Calculated properties

According to r2SCAN, GaN covered by a-Si0.8Nd0.2O1.9 (remark: a learned potential made the glass) has a volumetric mass density of the gate dielectric of 3.205 g/cc and an insulator ε_∞ of 2.497. At the r2SCAN+rVV10 level, trigonal Mg3Sb2(0001) on tetragonal Ba4Sb2O(101) shows an interface separation energy of 0.92 J/m2, a shortest interatomic distance across the interface of 2.78 Å and an interface dipole (ID) of 1.53 eV. At the HSE06+SOC level, an AlSb/Ga0.125Al0.875Sb heterostructure, pseudomorphic on GaSb(001) shows a conduction band offset E_c(Ga0.125Al0.875Sb) − E_c(AlSb) of -0.003 eV, a valence band offset E_v(AlSb) − E_v(Ga0.125Al0.875Sb) of -0.059 eV, a theoretical band gap E_g of AlSb of 1.456 eV and a theoretical band gap E_g of Ga0.125Al0.875Sb of 1.394 eV. According to a dielectric-dependent hybrid+SOC, a KNbO3/NaNbO3 heterostructure, pseudomorphic on KNbO3(001) (remark: this method failed a lab check: barrier for electrons) has a conduction band offset E_c(NaNbO3) − E_c(KNbO3) of 0.259 eV.